Ga5Sb4P (I-4), temperature: 900, bands: hse06, carriers: electrons, doping: 19; AMSET without the carriers' screening of phonons (r2SCAN's bands fitted to HSE06's, with spin-orbit coupling); 1/τ$_{POP}$ (electrons, pure crystal, 900 K): 15.1 per ps; n-type Seebeck coefficient S (10¹⁹ cm⁻³, 900 K, AMSET): -329 μV K⁻¹